Calculated properties

## orthorhombic Sc₃FeSi₃ (Pnma, orthorhombic)
GGA-PBE results
formation energy: -0.76 eV per atom

## GeSn5N8 (I-4)
r²SCAN results
remark: doubtful: it includes the strain energy of another functional's geometry
formation energy: 0.20 eV per atom

## tetragonal ordered BaTi₀.₅Zr₀.₅O₃ (P4/mmm, tetragonal)
GGA-PBEsol results
formation energy: -3.27 eV per atom

## rhombohedral Sb₂Se₂Te (R-3m, rhombohedral)
vdW-DF results
formation energy: -0.19 eV per atom

## InSbSeTe2 (Cm)
optB88-vdW results
remark: doubtful: it includes the strain energy of another functional's geometry
formation energy: -0.22 eV per atom

## orthorhombic ScB₅P₆ (Amm2, orthorhombic)
PBE+D3(BJ) results
formation energy: 0.18 eV per atom

## rhombohedral ordered In₀.₄Ga₀.₄Al₀.₂Sb (R3m, rhombohedral)
MACE-MPA-0+D3(BJ) (machine-learned potential) results
formation energy: -0.06 eV per atom

## Ir8GeSi7 (R3)
rSCAN results
remark: doubtful: it includes the strain energy of another functional's geometry
formation energy: -0.53 eV per atom

## hexagonal BeSc₂P₂Te (P-6m2, hexagonal)
GGA-PBEsol results
formation energy: -0.77 eV per atom

## CuGe2SnO5 (P3m1)
r²SCAN+rVV10 results
remark: doubtful: it includes the strain energy of another functional's geometry
formation energy: -1.07 eV per atom

## tetragonal ordered Mg₀.₅Zn₀.₅SiSb₂ (I-4, tetragonal)
MACE-MPA-0 (machine-learned potential) results
formation energy: 0.01 eV per atom

## orthorhombic Fe₂CoNi₃B₆ (Amm2, orthorhombic)
GGA-PBE results
remark: doubtful: it includes the strain energy of another functional's geometry
formation energy: -0.33 eV per atom